Simulation summary

Hartree-Fock predicts that CdHg3Te7Zn3 [R3m] (+2.4% biaxial strain in the (0001) plane) has a computed band gap Eg of 6.3 eV.

BEEF-vdW gives C22H10Cl4N2 [P-1] a computed band gap Eg of 1.3 eV.